Calculated properties

Calculations on AsNS2F6 in C2/m (at 4 GPa) with rev-vdW-DF2 yield a volume of 13.4 Å³ per atom.

Calculations on Pt5CdSi in P4/mmm with HSE06 hybrid DFT yield a formation energy of -0.56 eV per atom.

With r2SCAN+SOC, we obtain for TiTaFeCo in F-43m a density of states within about 0.2 eV of the Fermi level of 0.617 states/eV per atom, a largest spin moment on one atom of 1.346 μB and a largest orbital moment on one atom, in size of 0.055 μB.

Calculations on YLiO2 in P63/mmc with DFT-LDA yield a hole mass (harmonic mean over directions) of 1.317 m_e.

Calculations on CuCr5Se8 in F-43m with PET-OMat-S (machine-learned potential) yield a volume of 20.8 Å³ per atom.

With mBEEF, we obtain for YCoGa5 in P4/mmm a density of states within about 0.2 eV of the Fermi level of 0.267 states/eV per atom.

With DFT-LDA, we obtain for Mn2FeCo in Imm2 a net magnetic moment of 1.42 μB per atom.

Calculations on MgPb2I6 in C2/m with rev-vdW-DF2 yield a formation energy of -1.07 eV per atom.